formula, symmetry, system, method, remark, result
C1 S2 V2, R-3m, "S-site Se (Se_S), 1 out of 14", HSE06+D3(BJ), doubtful: it includes the strain energy of another functional's geometry, energy of substitution 0.39 eV
I4 Tl2 Zn1, P2_1, "neutral vacancy on the I sublattice (V_I) (site 2 of 4), 28-atom supercell, referenced to the pure elements", DFT (r2SCAN), -, formation enthalpy 3.39 eV